Simulation summary

* cubic SrAg$_5$ (F$\bar{4}$3m, #216), neutral V$_\text{Ag}$ defect (16-fold site), periodic cell with 24 atoms: N12 density of electronic states g(E) within roughly 0.4 eV on either side of the Fermi level 0.383 states/eV per atom